DFT results

Within ωB97M-V//PBE0-D3(BJ), the gas-phase reaction HfEt(NMe2)3 → HfH(NMe2)3 + C2H4 (remark: not checked against measurements) is found to have a reaction enthalpy at 298 K of 114.0 kJ mol⁻¹, a ΔG (298 K, 1 bar) of 72 kJ mol⁻¹, a ΔG (500 K, 1 bar) of 41 kJ mol⁻¹ and a ΔG (700 K, 1 bar) of 11 kJ mol⁻¹.
Within r2SCAN ΔSCF, O on N's site next to O on N's site in β-Si3N4 [P63/m] (charge 0, on the N site with 3 Si at 1.73 to 1.74 Å, atom: O with 2 Si at 1.63 to 1.66 Å, part of the defect) (remark: such values missed their lab check) is found to have an O 1s XPS chemical shift vs. O on the N site (q = +1) of -2.07 eV, an initial-state contribution to the O 1s core-level shift relative to substitutional O on the N site in charge state +1 of -2.39 eV and a final-state component of the O 1s CLS (vs. O_N with q = +1) of 0.32 eV.
The reaction B(CH3)3(g) → B(CH3)2* + CH3* (dissociative adsorption) at two bonded surface atoms (bare Si and bare Si) on otherwise H-covered Si(110) (1.25 nm² cell) was studied in HSE06-D3(BJ)//r2SCAN+rVV10 with a ωB97M-V cluster correction (remark: not checked against measurements), where its pre-reaction adsorption energy, negative when bound equals -0.38 eV and its reaction energy relative to the separated reactants equals -2.01 eV.
A Cr substitutional in diamond-cubic Ge [Fd3̄m] (most stable configuration of each charge state) was studied in r²SCAN, where its elastic dipole P at charge 0, with Pij = P δij (positive for expansion of the host) equals 0.9 eV.
dissociation of adsorbed BHOC(CH₃)(CHC(CH₃)(O)) into acac* and BH* on Mo(321) (acac: acetylacetonate) was studied in harmonic transition-state theory on RPBE//rev-vdW-DF2, where its log10(k1/s⁻¹), forward step, T = 200 °C equals 8.4, its log10(k1/s⁻¹), forward step, T = 300 °C equals 9.2, its log10(k1/s⁻¹), forward step, T = 400 °C equals 9.8 and its log10 of the reverse reaction rate per site in s⁻¹ at unit coverages and 300 °C equals 7.3.
A Zn atom (neighbours O at 1.90, 1.98 and 2.00 Å; nearest metal Zn at 2.80 Å; 1.91 Å from the defect) at an O vacancy (charge +1; the missing O was bonded to 1 In and 2 Zn; nearest metals Zn at 1.7 Å, Zn at 1.9 Å, In at 2.4 Å, In at 3.4 Å and Zn at 3.6 Å) in amorphous In-Zn mixed oxide with a molar In-to-Zn ratio of 1:1 was studied in LAK on r2SCAN geometries (remark: a learned potential made the glass; it may ionize in a larger cell; this form is never the stable one in HSE06), where its s-channel spin population in the atom's projector augmented-wave sphere equals 0.036 electrons, its p component of the local spin magnetization in the PAW sphere equals 0.045 electrons and its on-site d spin population (PAW sphere) equals 0.009 electrons.
A C atom (bonded to 3 H and C) of intact adsorbed RuCpEt(CO)2 on a-Al₂O₃ with OH coverage of 7.2 nm⁻² (adsorption density 0.90 nm⁻²) was studied in r2SCAN on r2SCAN+rVV10 geometries (remark: one small patch, and a learned potential made the glass; the surface is metastable, as it has a lower form), where its ground-state q_Bader(C) equals -0.05 e, its final-state partial charge on C from Bader analysis, including the charge of the core hole equals -1.11 e and its adsorbate Bader electron gain in the core-hole state (overstates charge transfer) equals 0.05.
Within PBE0-D3(BJ), the gas-phase reaction GeCl3(NHtBu) → GeCl3(NH2) + Me2C=CH2 (remark: not checked against measurements) is found to have an enthalpy of activation at 298 K (one step) of 253.9 kJ mol⁻¹ and a STS − S_reactants at 298 K and 1 bar, single step of 17 J/(mol K).
a free-standing (101) film of 8 cation layers cut from polar orthorhombic (Pca21) HfO2 (polar axis c, at -3% biaxial strain, with 1 × (OH⁻ added on the positive face and H⁺ added on the negative face) per 34 Å² cell) was studied in r2SCAN+rVV10 (remark: not checked against measurements), where its ⟨dM–O⟩ for μ_2-O at the positive polar surface equals 2.00 Å, its average Bader charge of O_2c on the P+ surface equals -1.27 e, its ⟨dM–O⟩ for μ_3-O at the positive polar surface equals 2.17 Å, its average Bader charge of O_3c on the P+ surface equals -1.32 e, its average cation–OH bond length for 2-fold coordinated OH on the positive polar surface equals 2.20 Å and its average QTAIM charge of OH with 2 cation neighbors at the surface with positive polarization charge equals -0.69 e.
the 8-formula-unit BaTiO₃ perovskite supercell with 1 Ge substituted for Ti (fully relaxed, R3m, pseudocubic setting, a ≤ b ≤ c) was studied in DFT-LDA (remark: the same calculation in PBEsol on the r2SCAN+rVV10 structure missed its lab check), where its a-axis high-frequency permittivity ε∞ equals 6.18, its ε∞ along b equals 6.18 and its high-frequency relative permittivity parallel to the c axis equals 6.18.
Within optB88-vdW//r2SCAN+rVV10, the reaction [C8H20NSi]* + HfCl4 → Cl* + [C8H20NSi]HfCl3* at a full inhibitor layer of butyl(dimethylamino)dimethylsilane (bound by SiMe2(nBu)(NMe2) → SiC8H20N* + ½ H2; 2.0 per nm²) on clean (110) surface of tungsten (cell footprint 1.48 nm²) (remark: not checked against measurements; from a constrained structure, not a true saddle) is found to have a ΔETS (vs. separated reactants) of 0.73 eV and an activation barrier from the adsorbed state of 1.31 eV.
Within r2SCAN+rVV10//rev-vdW-DF2, the reaction Al(N(CH3)2)(Cp)* → Al(N(CH3)2)* + (Cp)* on Al-terminated RuAl(100) (remark: the same calculation in rev-vdW-DF2 missed its lab check) is found to have a forward barrier Ea,fwd, referenced to the adsorbed reactant of 0.64 eV.
W at the coincidence interface of Ru(0001) with Al-terminated α-Al2O3(0001) (one solute atom per 0.76 nm², matched at 3:1 surface cells, rotated by 30°, Al2O3 strained by -1.6% and -1.6%) was studied in RPBE (remark: not checked against measurements; an idealized interface, with no sites tried inside the Al2O3; the cell's two interfaces act on each other across the thin layer), where its segregation energy at the preferred site with respect to the substitutional position in bulk Ru (negative = exothermic) equals -0.36 eV.
One CH4 molecule in Si₂₂C₂₂O₃₃H₆₆ model of organosilicate glass (SiCOH) with a methyl-to-silicon ratio of 1 (single-cell bottleneck, center-to-nearest-atom distance 1.88 Å in the pristine glass, closest gas–glass approach 2.06 Å between H and H) was studied in r2SCAN+rVV10 (remark: not checked against measurements; the glass is a bond-switching model; what the saddle joins is unconfirmed; the top is approximate, as no saddle converged), where its bottleneck energy of the easiest permeation path through the glass, relative to the permeant in vacuum equals 0.28 eV, its overall diffusion barrier along the optimal minimum-energy path (MEP) through the glass, referenced to the lowest-energy site equals 0.56 eV and its ZPE correction to the permeation barrier equals 0.06 eV.
Within PBE0-D3(BJ)/SMD//B3LYP-D4, the aqueous etch step in which water breaks the Ge-H bond of SiGe (modeled as the cluster GeH(SiH₃)₂-H) (model with 3 extra explicit waters, reacting directly in pure water without forming an adduct) (remark: this method missed its lab check) is found to have a ΔG of the reactant complex vs. separated reactants (25 °C) of 21.1 kJ mol⁻¹, an activation free energy ΔG‡ for Ge–H scission with Ge–O bond formation and 4 H transfers at 25 °C (referenced to infinitely separated reactants) of 177.1 kJ mol⁻¹ and a G(product complex) − G(separated reactants) at 25 °C of 31.6 kJ mol⁻¹.
Within B2GP-PLYP-D3(BJ)//ωB97X-D3(BJ), the gas-phase dissociative electron attachment e⁻ + RuH2(CO) → RuH2⁻ + CO (remark: not checked against measurements) is found to have a thermochemical reaction threshold ΔE(0 K) of 1.74 eV.
The etch step PF3(g) → F (on 3 Sr and 1 Ti) + PF2 (on 1 O and 2 Sr) (PF3 breaking its P-F bond) on clean SrO-terminated (001) surface of tetragonal SrTiO₃ (simulation cell with a 1.21 nm² cross-section parallel to the surface) was studied in rev-vdW-DF2//r2SCAN+rVV10 (remark: not checked against measurements; the path starts from an adduct; the saddle covers only a later part of the step; the saddle covers only part of the step; the saddle may be that of another motion), where its reverse activation energy equals 0.26 eV.
Within scalar-relativistic ωB97M-V, an isolated system of one neutral palladium atom and one neutral lutetium atom (lowest electronic state found, head-on collision, vs. center-of-mass energy) (remark: not checked against measurements) is found to have a distance of closest approach at 1000 eV of 0.714 Å and a distance of closest approach at 3000 eV of 0.527 Å.
the aqueous conversion of [SnCl3(OH)(H2O)2] (octahedral, singlet) to [SnCl3(OH)(H2O)] (trigonal bipyramidal, singlet) (balanced by liquid water) was studied in LC-ωPBE-D3(BJ)/SMD//B3LYP-D4 with no outer waters (remark: not checked against measurements), where its change in standard Gibbs free energy at 25 °C equals 16.4 kJ mol⁻¹.
Within r²SCAN, an O atom (bonded to 4 Zn; 2.84 Å from the defect) at an O vacancy holding two H (charge 0; as two H on metals; the missing O was bonded to 1 In and 3 Zn; nearest metals Zn at 1.9 Å, Zn at 2.1 Å, Zn at 2.2 Å, In at 2.3 Å and Zn at 3.0 Å) in amorphous In-Zn mixed oxide with a molar In-to-Zn ratio of 1:3 (remark: not checked against measurements; a learned potential made the glass; with the core hole its sign may differ) is found to have an initial-state O 1s binding energy relative to the average for oxygen in the defect-free film of -0.07 eV and an initial-state O 1s core-level shift (CLS) from the same atom's binding energy in the pristine structure of -0.17 eV.
Tricarbonyl(trimethylenemethane)ruthenium adsorbed on a full inhibitor layer of butanoic acid (bound by nPrCOOH + OH* → C4H7O2* + H2O; 0.7 per nm²) on methylated amorphous SiO₂ with 2.8 Si-CH₃/nm² and 1.4 OH/nm² (model of SiOCH) (cell footprint 1.45 nm²) was studied in optB88-vdW//r2SCAN+rVV10 (remark: not checked against measurements; one patch of a glass that a learned potential made; the slab may have a lower form), where its energy of molecular adsorption, with negative values meaning bound equals -0.73 eV.
Within GGA-PBEsol, YPdGe [Imm2] (structure optimized with r2SCAN, axes chosen so that b > c > a) is found to have a mean Fermi velocity vF of 4.54 ×10⁵ m/s.
the aqueous cleavage of the Si-O bond of Si(OH)3-OH by H2F3⁻ (3 further explicit waters, etchant at 1 mol/L, associative path) was studied in LC-ωPBE-D3(BJ)/SMD//B3LYP-D4 (remark: this method missed its lab check; the change with temperature is unreliable), where its log10 of the Eyring rate constant per bond (s⁻¹) at 80 °C and 1 M etchant equals 3.4.
Interstitial H (charge 0; as H on metal; nearest metals Zn at 1.8 Å, Zn at 1.8 Å, Ga at 3.1 Å, In at 3.1 Å and Zn at 3.2 Å) in amorphous 1:1:4 indium-gallium-zinc oxide was studied in HSE06 on r2SCAN geometries (remark: not checked against measurements; a learned potential made the glass; the structure isn't a minimum in HSE06; this form is never the stable one in HSE06), where its standard deviation of the full EPR spectrum due to In, Ga and H hyperfine splittings equals 15.2 mT, its root-mean-square width of the entire electron spin resonance spectrum arising from indium, gallium and hydrogen hyperfine interactions (neglecting the nucleus that broadens it most) equals 5.8 mT and its PR_spin (fraction of cell, ≈160 atoms) equals 0.039.
the reaction Sc(CH3CH(CH2)CH3)Cp2* → ScCp2* + CH3CH(CH2)CH3* on Al/Sc-terminated Al3Sc(111) was studied in rev-vdW-DF2, where its d(Sc–C) at the transition state for the bond being cleaved equals 2.50 Å, its TS imaginary mode frequency with a frozen slab (absolute value) equals 171 1/cm, its net Bader charge of the adsorbate at the transition state equals -0.20 e and its ΔZPE‡ (forward) equals -0.07 eV.
bond scission in CH₂CHCHC* yielding CHCHCHC* + H* on hexagonal MoSi₂(101̄1) terminated by Si atoms was studied in harmonic transition-state theory on rev-vdW-DF2 (remark: this method missed its lab check on barriers; the barrier may be too low, as DFT didn't follow the whole path), where its log10(k1/s⁻¹), forward step, T = 200 °C equals 4.9, its log10(k1/s⁻¹), forward step, T = 300 °C equals 6.3, its log10(k1/s⁻¹), forward step, T = 400 °C equals 7.3 and its log10 of the reverse reaction rate per site in s⁻¹ at unit coverages and 300 °C equals 4.1.
Within r2SCAN+rVV10, wurtzite Al₀.₇₅Sc₀.₂₅N in which Zn replaces 18.8% of the cations and 6.25% of the N sites are left vacant for charge compensation (no applied stress, one SQS realization with cell contents Al₂₇Sc₁₂Zn₉N₄₅) is found to have a vL along c at constant D of 7.83 km s⁻¹.
polar orthorhombic ZrO₂ (space group Pca2_1) with 6.25% of the cations replaced by La and 6.25% by Nb (single-domain (001) epitaxial film at +2% in-plane biaxial strain, single Zr₂₈La₂Nb₂O₆₄ SQS, 1 ∥ long axis, 3 ∥ polarization defined relative to the fluorite phase) was studied in r²SCAN (remark: not checked against measurements), where its C11 equals 89 GPa, its C22 equals 306 GPa, its C33 equals 316 GPa, its C23 equals 89 GPa, its C13 equals 16 GPa and its C12 equals 4 GPa.
Within PBE0-D3(BJ)//ωB97X-D3(BJ), the gas-phase reaction HfCpCl3 + Si(OH)(NH2)3 → Hf(OSi(NH2)3)Cl3 + CpH (second reactant: a molecular model of a silanol on nitride; surface modeled: silicon nitride) (remark: not checked against measurements; another of the model's groups binds in the highest saddle, which may lie too low) is found to have an activation enthalpy ΔH‡ at 298 K for the singlet pathway from isolated reactants of 9.0 kJ mol⁻¹.
Within r²SCAN, an O atom (bonded to 1 In and 2 Zn; 2.55 Å from the defect) at interstitial H (charge +1; as a hydroxyl; nearest metals Zn at 2.4 Å, Zn at 2.5 Å, In at 2.8 Å, Ga at 3.0 Å and In at 3.1 Å) in amorphous In-Ga-Zn oxide (In:Ga:Zn = 2:1:2) (remark: not checked against measurements; a learned potential made the glass; without the cell's charged background, about 0.2 eV higher per unit of positive charge; with the core hole its sign may differ) is found to have an initial-state O 1s binding energy relative to the average for oxygen in the defect-free film of -0.47 eV and an initial-state O 1s core-level shift (CLS) from the same atom's binding energy in the pristine structure of 0.11 eV.
Within r2SCAN on r2SCAN+rVV10 geometries, the reaction Si-H + HF → Si-F + H2 of one molecule with one Si-H bond in hydrogenated a-SiCN containing 21 atom % H (Si₄₆N₃₂C₂₆H₂₈ supercell) (at one 1.49 Å bond picked as typical, with the attacked Si bonded to H at 1.49, N at 1.80, C at 1.88 and C at 1.96 Å, and the leaving H to 1 Si) (remark: barely checked against measurements; the glass is a bond-switching model; this glass's gap and easiest reactions may be those of defects; probably about 0.2 eV too low, to judge by coupled cluster on molecules) is found to have an E(TS) − E(free molecule) − E(empty glass) of 1.25 eV and a barrier height from the molecule's lowest-energy configuration adjacent to the bond of 1.65 eV.
Within r2SCAN+rVV10 + transition-state theory with a kT/h prefactor, a Si dangling bond backed by two C and one N near the nitrided SiO2/4H-SiC(11-20) interface (0.6 Å into the 4H-SiC from interface 1, total charge 0, reaction: Si-H + H′2 → Si-H′ + HH′) (remark: one path at one site in one model; an end point may not be fully relaxed; the same calculation in HSE06 missed its lab check) is found to have a common logarithm of the forward rate coefficient in s⁻¹, with zero-point correction, at 125 °C of -12.8, a common logarithm of the forward rate coefficient in s⁻¹, with zero-point correction, at 400 °C of -2.0, a log10(k_reverse [s⁻¹]) at 125 °C, incl. ZPE of -8.5 and a log10(k_reverse [s⁻¹]) at 400 °C, incl. ZPE of 0.5.